Simulation summary

Experimentally, Ni (Fm-3m) has a mean surface energy of 2.28 J/m².
Q: What does GGA-PBE give for a (3 1 1)-oriented fcc Ni surface (8.3 Å slab) (remark: doubtful: it includes the strain energy of another functional's geometry)?
A: The surface energy γ is 2.77 J m-2.

Task: estimate the r2SCAN+D4 result for a neutral O interstitial in GaAl5N6 (space group P3m1) (48-atom cell).
Answer: theoretical widest DOS gap near the Fermi level EF 4.056 eV and theoretical energy of the lowest unoccupied state relative to the highest occupied state 4.056 eV

Q: What does GGA-PBE give for AgSe3 (space group Im-3m, No. 229)?
A: The volumetric mass density is 6.614 g/cm^3, the mean nearest-neighbour (NN) spacing is 2.787 angstrom, the unit cell dimension a is 5.573 angstrom and the mean interatomic distance between selenium and its 6 nearest neighbouring atoms is 2.787 angstrom.

Q: What does PBE+D3(BJ) give for Hg substituting for In in InGa3Se3S (space group P3m1) (1 in 4) (remark: doubtful)?
A: The M_tot per cell is 0.180 μ_B and the highest spin magnetic moment among all atomic sites is 0.011 μ_B.